Computed values

We ran r2SCAN+rVV10 on a substrate-free ultrathin film of anatase-type TiO$_{2}$ (parent space group I41/amd, (110) orientation, 12 cation layers) (with 3 H2O taken up on each face per 25 Å² cell) (remark: not checked against measurements; some molecules are loosely bound and turn easily; sensitive to the arrangement of H) and found that its avg. cation Bader charge, cation layer no. 7 from higher-vacuum-level surface is 2.36 e, its avg. cation Bader charge, cation layer no. 8 from higher-vacuum-level surface is 2.36 e, its avg. cation Bader charge, cation layer no. 9 from higher-vacuum-level surface is 2.36 e, its avg. cation Bader charge, cation layer no. 10 from higher-vacuum-level surface is 2.36 e, its avg. cation Bader charge, cation layer no. 11 from higher-vacuum-level surface is 2.34 e and its avg. cation Bader charge, cation layer no. 12 from higher-vacuum-level surface is 2.35 e.